Ba2IrH5 (space group P4/nmm, tetragonal) by r²SCAN → formation energy -0.7 eV/atom
Ba2YAlO5 (space group P21/m, monoclinic) by HSE → calculated band gap 5.1 eV
InSbS4 (space group P2/m, monoclinic) by r2SCAN+rVV10 → calculated band gap 0.6 eV
ordered Cs2Mg0.5Zn2.5Te4 (space group P-42m, tetragonal) by r²SCAN → magnetic moment 0.0 μB/atom